AlMe2Cl adsorbed on GaAs(100)-(2×2), ending in As dimers with one H each, coverage 0.78 × 10¹⁴ cm⁻², molecular state
functional: ωB97M-V//r2SCAN+rVV10
remark: not checked against measurements
adsorption energy referenced to ½ [Me2AlCl]2: -0.51 eV

an As dangling bond (backed by one Al, one Ga and one In) with added F near the interface of Al2O3 on As-terminated In0.5Ga0.5As(001), 1.1 Å into the In0.5Ga0.5As from interface 1, the upper As-terminated (001) face of In0.5Ga0.5As against Al2O3
functional: r2SCAN meta-GGA
remark: one site in one model; the site was built around H, so may be tight; a lower structure may be missing; the passivant doesn't stay bonded at the defect; the defect moves or rebonds away from this site; not checked against measurements
binding energy (positive if bound) relative to interstitial F 8.6 Å into the In0.5Ga0.5As (Fermi level at the VBM of In0.5Ga0.5As): 2.11 eV
binding energy (positive if bound) relative to interstitial F 8.6 Å into the In0.5Ga0.5As (Fermi level at mid-gap of In0.5Ga0.5As): 2.11 eV
binding energy (positive if bound) relative to interstitial F 8.6 Å into the In0.5Ga0.5As (Fermi level at the CBM of In0.5Ga0.5As): 2.11 eV

the gas-phase dissociation CrO2F⁺ → CrOF + O⁺
functional: ωB97M-V//ωB97X-D3(BJ)
remark: not checked against measurements; the double hybrid and the other functionals disagree; unsure, as CCSD(T) disagrees
energy of dissociation at 0 K: 6.83 eV

ionization of [BF2(OH)(H2O)] in water to its conjugate base [BF2(OH)2]⁻ and H⁺
functional: ωB97M-V/SMD//B3LYP-D4 with 12 explicit outer waters plus a DLPNO-CCSD(T) correction found without them
remark: the same calculation in ωB97M-V/SMD missed its lab check; the method's mean absolute error on like measurements is 1.9 log units
acid ionization constant (pK_a) at 25 °C: 3.0

bare amorphous InGaZnO4, etch step Cl2(g) → Cl (on 1 O) + Cl (on 1 Zn) (Cl2 breaking its Cl-Cl bond), 1.16 nm² cell
functional: r2SCAN+rVV10
remark: one patch of a glass that a learned potential made
highest occupied level of the slab relative to the vacuum level before reaction: -7.24 eV
pre-reaction lowest unoccupied energy level of the slab with respect to vacuum: -5.32 eV
change in outward dipole moment per cell from the initial surface to the adsorbed products: -0.07 e Å

Ge (space group Fd-3m), slip by 1/6[11-2] on (111), in the glide set, beside an intrinsic fault, as in twinning
functional: r2SCAN meta-GGA
modulus of the Burgers vector for this slip: 2.318 angstrom

gaseous NtBu, name: tert-butylnitrene
functional: ωB97X-D3(BJ)
bond length between C and H: 1.101 angstrom
carbon–carbon bond length: 1.541 angstrom
bond length between C and N: 1.432 angstrom

yttrium- and gadolinium-doped Pca2_1 Hf0.5Zr0.5O2 with the two dopants on 6.25% and 6.25% of the cation sites respectively and 3.12% of the O sites vacant for charge compensation, cell relaxed to zero stress, single Hf14Zr14Y2Gd2O62 SQS, all units switched together through Pbcm, oxygen penetrating the cation planes
functional: r2SCAN+rVV10
remark: this method missed its lab check; real films switch at far lower fields
forward-switching intrinsic E_c, from the steepest gradient of the energy–polarization path: 21.2 MV/cm
ideal coercive field from the steepest point of the switching energy profile, backward: 28.1 MV/cm

CH3I on Si/Ti-terminated Ti5Si3(0001)
functional: detailed balance with unit sticking on optB88-vdW//rev-vdW-DF2
remark: the same calculation in rev-vdW-DF2 missed its lab check on binding energies; the program warned about an electronic state; some starts fell apart, so it may be short-lived
base-10 logarithm of the desorption rate constant in s⁻¹ at 200 °C: 2.4
base-10 logarithm of the desorption rate constant in s⁻¹ at 300 °C: 4.5
base-10 logarithm of the desorption rate constant in s⁻¹ at 400 °C: 6.0

clean W(110) surface, methoxo(methyl)bis(methylcyclopentadienyl)hafnium adsorbed on a full inhibitor layer of ethanol (bound by EtOH → C2H5O* + ½ H2; 6.7 per nm²), 1.48 nm² supercell, gas pressure 10 Pa
functional: transition-state theory on r2SCAN+rVV10
remark: not checked against measurements; with estimated vibrations
log10 of the fractional coverage of physisorbed or chemisorbed intact molecules in equilibrium with the gas at 250 °C, not counting reactions: -8.9

substitutional B at a lattice site 4.0 Å below the stepped Mo(321) surface
functional: r2SCAN+rVV10 on rescaled rev-vdW-DF2 geometries
remark: the same calculation in rev-vdW-DF2 missed its lab check on pure metals
reaction energy of B-for-Mo substitution by BH3 gas, with 3/2 H2(g) and solid Mo as by-products: 1.14 eV

Zr in place of one Si atom 4.4 Å below the Si-terminated tetragonal MoSi2(112) surface
functional: RPBE on rescaled rev-vdW-DF2 geometries
remark: the same calculation in rev-vdW-DF2 missed its lab check on pure metals
formation energy of substitutional Zr on the Si site (referenced to the elemental solids): 1.31 eV

Cl-covered Co(0001) (7.1 Cl atoms per nm² on the terrace), etch step *CoCl + *Cl → CoCl2(g) (the Co is an adatom, and takes Cl from the terrace), 0.84 nm² surface cell
functional: transition-state theory on rev-vdW-DF2//r2SCAN+rVV10
remark: not checked against measurements; the products lie above the transition state
decimal logarithm of the rate constant for surmounting the barrier (s⁻¹) at T = 25 °C: 10.9
decimal logarithm of the rate constant for surmounting the barrier (s⁻¹) at T = 250 °C: 11.5
decimal logarithm of the rate constant for surmounting the barrier (s⁻¹) at T = 600 °C: 11.8

amorphous InGaZnO_x (In/Ga/Zn molar ratio 2/1/3), O atom (neighbours Ga at 1.86 Å (which has 4 O), Ga at 1.86 Å (4 O), In at 2.11 Å (4 O); 3.76 Å from the defect) at an O vacancy holding one H (charge 0; as H on metal; the missing O was bonded to 3 In and 1 Zn; nearest metals In at 2.0 Å, In at 2.1 Å, Zn at 2.4 Å, Zn at 3.2 Å and Zn at 3.2 Å)
functional: r2SCAN meta-GGA
remark: not checked against measurements; a learned potential made the glass; it may ionize in a larger cell; this form is never the stable one in HSE06
isotropic ¹⁷O hyperfine constant a_iso: -75.0 MHz
¹⁷O hyperfine principal value (smallest in magnitude): -65.0 MHz
principal ¹⁷O HFCC (middle in magnitude): -66.0 MHz
principal ¹⁷O HFCC (largest in magnitude): -93.0 MHz

amorphous InGaZnO_x (In/Ga/Zn molar ratio 1/3/6), In atom (bonded to 4 O; to 5 O without the defect; 2.66 Å from the defect) at an O vacancy holding one H (charge +1; as H on metal; the missing O was bonded to 1 In, 1 Ga and 1 Zn; nearest metals Ga at 2.0 Å, Zn at 2.3 Å, In at 2.7 Å, Zn at 3.3 Å and Zn at 3.5 Å)
functional: LAK on r2SCAN geometries
remark: such values missed their lab check, which had only other elements; a learned potential made the glass; includes a lasting rearrangement of the glass
¹¹⁵In quadrupolar coupling constant C_Q: 588 MHz

gas-phase ion-pair formation e⁻ + Ru(acac)(CO)2 → Ru(acac)(CO)⁻ + CO⁺ + e⁻, acac: acetylacetonato
functional: PBE0-D3(BJ)//ωB97X-D3(BJ)
remark: not checked against measurements; a ground state's spin is unsure
thermodynamic threshold energy at 0 K: 15.25 eV

ionizing collision of an electron with a free GeH3F molecule producing GeH3 + F⁺ + 2e
functional: r2SCAN-D4//ωB97X-D3(BJ)
remark: not checked against measurements
thermodynamic threshold energy at 0 K: 22.78 eV

AlN(0001), with NH2 on three in four of the top Al atoms and NH3 on the rest, reaction N-H* + HfCp2Cl2 → N-Hf(C5H5)2Cl* + HCl (HfCp2Cl2 = dichlorobis(cyclopentadienyl)hafnium), 1.00 nm² cell
functional: ωB97M-V//r2SCAN+rVV10
remark: r2SCAN+rVV10 missed its lab check on barriers; a higher saddle may lie on the way; the polar slab has an unscreened field
energy barrier with respect to the adsorbed state: 2.08 eV
ΔE_TS (vs. separated reactants): 1.20 eV

FeCl + Cl⁺ dissociation channel of isolated FeCl2⁺
functional: ωB97M-V//ωB97X-D3(BJ)
remark: not checked against measurements; a ground state's spin is unsure
energy of dissociation at 0 K: 7.43 eV

clean TiN(100), bis(cyclopentadienyl)ruthenium adsorbed on a full inhibitor layer of butanal (bound by butanal → C4H7O* + ½ H2; 5.6 per nm²), 1.78 nm² supercell, gas pressure 10 Pa
functional: transition-state theory on optB88-vdW//r2SCAN+rVV10
remark: not checked against measurements; with estimated vibrations
log10 of the fractional coverage of physisorbed or chemisorbed intact molecules in equilibrium with the gas at 250 °C, not counting reactions: -5.7

polar orthorhombic (Pca21) Hf0.5Zr0.5O2 with La on 6.25% of the cation sites, Ti on 3.12% of the cation sites and compensating vacancies on 1.56% of the O sites, stress-free, one quasi-random Zr15Hf14La2TiO63 cell
functional: r2SCAN+rVV10
mean static relative permittivity at constant strain: 25.1
clamped static relative permittivity along a (long axis): 21.9
clamped static relative permittivity along b: 26.3
static dielectric constant parallel to the polarization axis c at constant strain: 27.3

ionizing collision of an electron with a free AlH2(NH3) molecule producing AlH(NH3) + H⁺ + 2e
functional: ωB97M-V//ωB97X-D3(BJ)
remark: not checked against measurements
thermodynamic threshold energy at 0 K: 15.81 eV

transfer of one CH3CH(CH2)CH3 ligand from adsorbed Rh(CH3CH(CH2)CH3)(PF3)2 onto the Al/Rh-terminated RhAl(110) surface to leave adsorbed Rh(PF3)2
functional: harmonic transition-state theory on r2SCAN+rVV10//rev-vdW-DF2
remark: the same calculation in rev-vdW-DF2 missed its lab check on barriers
log10 k_f(200 °C) in s⁻¹: 9.1
log10 k_f(300 °C) in s⁻¹: 9.8
log10 k_f(400 °C) in s⁻¹: 10.2
log10 of the reverse rate coefficient in s⁻¹ per surface site at 300 °C, for unit coverages of the reacting species: 5.3

Ru(0001) surface with a 1/4 ML p(2×2) oxygen adlayer in hcp hollow sites, surface Ru atom (bonded to 9 Ru, and to Cl of the adsorbate; 1.2 Å below the adsorbate-free surface's top heavy atom; one of 3 alike) beside the adsorbed product of the step HfCl4 → HfCl3* + Cl*, coverage = 0.99/nm2
functional: PBEsol ΔSCF on r2SCAN+rVV10 geometries
remark: its lab check passed, but had no case like this; the product may have lower forms
BE(Ru 3d5/2) relative to the Fermi edge with single-line experimental calibration: 279.76 eV
Ru 3d5/2 BE shift from the substrate signal: -0.23 eV

cubic BAs (space group No. 216), substitutional Ta on the B site, Δμ_i = 0 for all elements, relative to the elemental phases
functional: HSE06 hybrid DFT
remark: a hybrid suits this metal reservoir poorly; not checked against measurements
energy of defect formation with the Fermi level at the gap centre: 5.12 eV
equilibrium charge state for a mid-gap Fermi level: 0.00 e
charge-state +2 formation energy (E_F at the VB maximum): 4.20 eV
charge-state +1 formation energy (E_F at the VB maximum): 4.38 eV
charge-state 0 formation energy (E_F at the VB maximum): 5.12 eV
charge-state -1 formation energy (E_F at the VB maximum): 6.38 eV

the reaction Co(CH3N(CH3)CH2CHN(CH3)CH3)Cl2* → CoCl2* + CH3N(CH3)CH2CHN(CH3)CH3* on Al/Co-terminated CoAl(110)
functional: harmonic transition-state theory on r2SCAN+rVV10//rev-vdW-DF2
remark: the same calculation in rev-vdW-DF2 missed its lab check on barriers; the energy of spin polarization is rev-vdW-DF2's; the barrier may be far too high, as the path may not begin at the reactant's lowest pose; the slab's lower magnetic state isn't used
log10 k_f(200 °C) in s⁻¹: 2.2
log10 k_f(300 °C) in s⁻¹: 3.9
log10 k_f(400 °C) in s⁻¹: 5.2
log10 of the reverse rate coefficient in s⁻¹ per surface site at 300 °C, for unit coverages of the reacting species: 2.5

H-covered Si(001)-2×1, with one C atom just under the site, reaction SiH2(g) + H* → SiH3* (insertion in a surface bond) at a surface Si atom, 2.36 nm² surface cell
functional: r2SCAN+rVV10
remark: not checked against measurements; no saddle was found
activation energy from the start of the reaction path: 0.00 eV

clean Si0.25Ge0.75(001)-2×1, band of the Si-Ge stretch of GeH3 bonded to Si (mixed with the motion of the slab's own bonds; one mode per cell) at the reacting site after the step GeH4(g) → GeH3* + H* (at the two atoms of one dimer (bare Si and bare Si)), cell area 2.5 nm²
functional: GGA-PBEsol
remark: not checked against measurements; the product may have lower forms
I_IR per cell (E ⊥ surface): 0.1 km/mol

Si, interstitial B atom, charge -1, C1 but nearly Cs symmetry, local vibrational mode: the 2nd highest of 3, mainly a stretch of Si-B
functional: HSE06 at r2SCAN's lattice
harmonic frequency calculated in the 64-atom host supercell with one k-point: 608 cm⁻¹

Co6 Ge6 Mg1 (space group No. 191), at the r2SCAN equilibrium geometry
functional: PBEsol + Boltzmann transport with a constant mean free path
remark: the same calculation in r2SCAN missed its lab check; so anisotropic that a polycrystal's value can lie far from the mean
low-field ordinary Hall constant at 295 K for a field applied along the a direction (positive if hole-like): 1.29 ×10⁻¹⁰ m³/C
ordinary Hall coefficient R_0 in the low-field limit (T = 295 K, H ∥ c, negative for electrons): -8.03 ×10⁻¹⁰ m³/C
ordinary R_H at 295 K (low-field limit, directional average, negative if electron-like): -1.82 ×10⁻¹⁰ m³/C

clean Si(001)-2×1, with its top layer of Ge, reaction As2(g) → As2* (adsorption of a growth species), 2.36 nm² cell
functional: RPBE//r2SCAN+rVV10
remark: not checked against measurements
reaction energy for adsorption (negative if exothermic): -1.82 eV

gaseous HfF(OH)3, name: fluorotrihydroxohafnium
functional: ωB97M-V//ωB97X-D3(BJ)
remark: not checked against measurements
ionization energy without geometry relaxation: 11.53 eV
adiabatic ionization potential: 10.94 eV